Calculated properties

Formula & Space group & Case & Method & Remark & Result \\
\hline
sinoite (Si$_2$N$_2$O) & - & Si vacancy complexed with a F substitutional on O (VSi–FO), charge -1, spin 1, about C1 symmetry, nucleus: Si with 1 O at 1.62 Å and 3 N at 1.69 to 1.74 Å, 3.41 Å from the atom with the most spin & r²SCAN on HSE06 geometries & - & net spin within the atom's Voronoi cell 0.000 electrons \\
substitutional nitrogen impurity (N_O) in amorphous InGaZnO$_4$ & - & mean over sites, Fermi level at the conduction band minimum, against ½N2 and ½O2 & HSE & a learned potential made the glass; not checked against measurements, and a related check on crystals missed & formation energy in charge state +1 5.73 eV; formation energy in charge state -1 3.87 eV \\
gaseous Ta(O)H2 & - & name: dihydridooxotantalum & binary-encounter-Bethe (BEB) theory on Hartree-Fock orbitals with an ωB97M-V threshold & not checked against measurements; Hartree-Fock's electronic state may differ from DFT's & total ionization cross section at an incident electron energy of 70 eV 6.83 Å²; total ionization cross section at an incident electron energy of 100 eV 6.66 Å²; total ionization cross section at an incident electron energy of 200 eV 5.36 Å²; total ionization cross section at an incident electron energy of 500 eV 3.20 Å²; total ionization cross section at an incident electron energy of 1000 eV 1.96 Å² \\
α-quartz SiO2(0001) with 9.7 F per nm² & - & recoil ejection of SiF2 from the surface, kick along the outward normal to the group SiF2 as a whole, which has 2 Si-O bonds to the surface and whose Si lies 1.29 Å below the highest atom, 1.44 nm² cell at 0 K, one trajectory after a recoil of 17.83 eV & r²SCAN molecular dynamics & may be off, as the trajectory didn't conserve energy well & net potential-energy increase ΔE$_p$ after 235.35 fs 13.13 eV; net potential-energy increase ΔE$_p$ after 295.35 fs 12.45 eV; net potential-energy increase ΔE$_p$ after 361.56 fs 12.36 eV \\
gas-phase dissociation RhCp(CO)2⁻ → Rh(CO)2⁻ + Cp & - & - & ωB97M-V//ωB97X-D3(BJ) & not checked against measurements & fragmentation energy at 0 K 2.37 eV \\
3C-SiC & F-43m & interstitial F, charge -1, no free-carrier scattering & r²SCAN + T-matrix and Boltzmann transport & this method missed its lab check on dopants that give free carriers; the defect's scattering is probably a little low; may not be converged in the phonon mesh & defect concentration at which κ$_{latt}$(300 K) is 10% below its defect-free value 1.2e+19 per cm³; defect concentration at which κ$_{latt}$(300 K) is 50% below its defect-free value 2.2e+20 per cm³ \\
fragmentation of a free IrS molecule into Ir⁺ + S⁻ by inelastic electron scattering & - & - & B2GP-PLYP-D3(BJ)//ωB97X-D3(BJ) & not checked against measurements; includes a large, rough spin-orbit shift; a ground state's spin is unsure & minimum energy thermochemically required for the reaction at 0 K 11.14 eV \\
CH$_2$NH$_2$(ads) → CH$_2$NH(ads) + H(ads) on Al-terminated γ-TiAl(110) & - & - & harmonic transition-state theory on optB88-vdW//rev-vdW-DF2 & the same calculation in rev-vdW-DF2 missed its lab check on barriers & log10 k$_{fwd}$ (s⁻¹) at 200 °C 4.0; log10 k$_{fwd}$ (s⁻¹) at 300 °C 5.6; log10 k$_{fwd}$ (s⁻¹) at 400 °C 6.7; log10 k$_b$ (s⁻¹ per site, unit coverages) at 300 °C 1.6 \\
pristine Mo(110) & - & reaction Mo(PhEt)2 → C16H19Mo* + H* (by C-H scission; Mo(PhEt)2 = bis(ethylbenzene)molybdenum) at a full inhibitor layer of bis(dimethylamino)dimethylsilane (bound by SiMe2(NMe2)2 → SiC6H17N2* + ½ H2; 2.0 per nm²), less one molecule per cell,, 1.54 nm² cell, gas at 10 Pa & transition-state theory on r²SCAN+rVV10 & not checked against measurements; a by-product's leaving isn't counted; a spectator ligand has slipped on or left its metal; a structure isn't fully relaxed; assumes that the H is carried off; with estimated vibrations & log10(r$_{net}$ / s⁻¹) per site at 150 °C, competing reactions neglected 4.2; log10(r$_{net}$ / s⁻¹) per site at 250 °C, competing reactions neglected 4.1; log10(r$_{net}$ / s⁻¹) per site at 350 °C, competing reactions neglected 4.1 \\
the aqueous cleavage of the Si-O bond of Si(OH)3-OSiF3 (a cluster model of SiO2) by HF2⁻ & - & 3 further explicit waters, etchant at 1 mol/L, associative path & ωB97M-V/C-PCM//B3LYP-D4 & this method missed its lab check & free energy of the pre-reaction complex with respect to the isolated reactants at 25 °C -0.1 kJ/mol; G$_{rel}$ of the 1st TS (forming Si–F bond, 25 °C, zero at separated reactants) 30.4 kJ/mol; G(adduct intermediate) − G(separated reactants) at 25 °C -2.0 kJ/mol; free energy of the second transition state (Si–O bond breaking and hydrogen transfer) with respect to the isolated reactants at 25 °C 27.9 kJ/mol; product-complex free energy at 25 °C, referenced to the free reactants 10.3 kJ/mol \\
release of one mole of CoC$_4$O$_4$ gas from 1/2 mol of crystalline Co$_2$(CO)$_8$ & - & molecular crystal, space group P21/m, 4 formula units per primitive cell & PBE0-D4//rev-vdW-DF2 & the same calculation in rev-vdW-DF2 missed its lab check on differences between like compounds & vibrationless sublimation energy Δ$_{sub}$E at 0 K 109.0 kJ/mol; Δ$_{sub}$H at 298 K 102.0 kJ/mol \\
Rh6Sn5B2 & P-62m & r2SCAN structure & GGA-PBEsol & - & Sharvin conductance per unit area through the (0001) plane 0.338 ×10¹⁵ S/m²; Sharvin conductance per unit area through the (10$\bar{1}$0) plane 0.314 ×10¹⁵ S/m²; Sharvin conductance per unit area through the (11$\bar{2}$0) plane 0.321 ×10¹⁵ S/m²; Sharvin conductance per unit area through the (10$\bar{1}$1) plane 0.323 ×10¹⁵ S/m² \\
short-circuited HfN(111)/Pca2_1-ZrO$_2$(001)/HfN(111) heterostructure with each electrode terminated by its Hf plane & - & 8 cation planes thick, rock-salt HfN strained to fit the film, abrupt single-domain model, polarization counted from cubic fluorite, planes counted from the interface that the polarization points away from & r²SCAN+rVV10 & not checked against measurements & mean net Bader charge on the cations of cation layer 7 2.64 e; mean net Bader charge on the cations of cation layer 8 1.95 e \\
bare W(110) & - & hexamethyldisilazane adsorbed, 1.13 nm² cell & r²SCAN+rVV10 & - & change in the cell's dipole moment on adsorption (positive if its positive end points outward) 0.94 e Å; adsorbate-induced work function shift -1.51 eV; zero-point energy (ZPE) contribution to the adsorption energy -0.02 eV; molar entropy of adsorption (harmonic) at 250 °C and 1 bar -220 J/(mol K) \\
layered hexagonal (held flat) ZnO with Mg on 33.3% of the cation sites & - & clamped to the wurtzite phase's (0001) plane at -1% biaxial strain, one quasi-random Zn32Mg16O48 cell & HSE06 on r²SCAN+rVV10 geometries & not checked against measurements & valence band maximum relative to that of the wurtzite film, aligned at the anions 0.06 eV; conduction-band edge referenced to that of the wurtzite film, with anion-site alignment 0.50 eV \\
a-In-Zn-O (cation ratio In:Zn = 1:5) & - & O atom (bonded to 4 Zn; 3.02 Å from the defect) at interstitial H (charge -1; as a hydroxyl; nearest metals Zn at 2.3 Å, Zn at 2.3 Å, Zn at 2.6 Å, Zn at 2.7 Å and Zn at 2.9 Å) & LAK on r²SCAN geometries & such values missed their lab check; a learned potential made the glass; it may ionize in a larger cell; metals trap two of the electrons, and in HSE06 such forms are almost never as stable as charge +1 & ¹⁷O quadrupolar coupling constant C_Q 1.51 MHz \\
HCHO* -> CH$_2$* + O* on δ-Ni$_2$Si(100) with Ni termination, in the b < a < c setting & - & - & rev-vdW-DF2 & not checked against measurements & reaction energy for separately adsorbed reactants and products -0.51 eV \\
bare RuAl(110) & - & surface Ru atom (bonded to 6 Al and 4 Ru, and to 2 Si of the adsorbate; 0.1 Å above the adsorbate-free surface's top heavy atom) beside reacted Si2Cl6 (split into Cl3Si2 (on Ru) and 3 × Cl (on Al and Ru)), coverage 1.00 per nm² & r²SCAN ΔSCF on r²SCAN+rVV10 geometries & its lab check passed, but had no case like this; its calibration, in a metal, may not carry over; other products may be lower & Ru 3d5/2 BE (vs. E$_F$, one-point calibration to experiment) 279.36 eV \\
amorphous HfO$_2$ with 6.7 OH per 100 Å² of surface & - & hexafluoroacetylacetone (enol) adsorbed, 1.19 nm² cell & rev-vdW-DF2//r²SCAN+rVV10 & not checked against measurements; one patch of a glass that a learned potential made & E$_{ads}$ of the molecule (negative = bound) -0.90 eV \\
free-standing (001) slab of polar orthorhombic (Pca21) ZrO$_2$ with 6 cation layers & - & polar axis c, 1×2 cell, with 1 × (OH⁻ added on the positive face and H⁺ added on the negative face) per 53 Å² cell & r²SCAN+rVV10 & not checked against measurements; sensitive to the arrangement of H & vacuum level on the side the polarization points toward minus that on the opposite side 1.21 eV \\
Mo(OH)* → Mo* + OH* on the Si-terminated (110) surface of Mo$_5$Si$_3$ & - & - & rev-vdW-DF2 & this method puts whole depositions too far uphill & reaction energy for separately adsorbed reactants and products 0.68 eV \\
CH$_3$NH(a) → CH$_3$N(a) + H(a) on the Rh(111) facet & - & - & harmonic transition-state theory on rev-vdW-DF2 & this method missed its lab check on barriers & log10 k$_{fwd}$ (s⁻¹) at 200 °C 6.1; log10 k$_{fwd}$ (s⁻¹) at 300 °C 7.4; log10 k$_{fwd}$ (s⁻¹) at 400 °C 8.3; log10 k$_b$ (s⁻¹ per site, unit coverages) at 300 °C 1.7 \\
carbon dangling bond back-bonded to three silicon atoms near the interface of Al$_2$O$_3$ with the (0001) face of 4H-SiC & - & 1.0 Å into the 4H-SiC from interface 2, the C face, (000-1), of 4H-SiC against Al2O3, total charge 0, reaction: among the atoms of C• + H2, a step that breaks C-H and Al-H and forms C-H, Al-H and Al-H & LC-ωPBE + transition-state theory with a kT/h prefactor & one path at one site in one model; a more direct path may be much lower; the dangling bond's spin starts on another atom; an end point may not be fully relaxed; more than one step, with one saddle converged; the same calculation in HSE06 missed its lab check & log10 of the ZPE-corrected reverse rate constant in s⁻¹ at 125 °C 5.3; log10 of the ZPE-corrected reverse rate constant in s⁻¹ at 400 °C 8.6 \\
single Ru adatom on the Cu_0.75Ir_0.25 top layer of Cu(100) & - & - & RPBE & the same calculation in r2SCAN+rVV10 missed its lab check on metal adatoms; the adatom is metastable, as it's lower once it enters or rearranges the surface; the added element's arrangement is assumed & E$_{ad}$, free-atom reference (negative for exothermic adsorption) -3.992 eV \\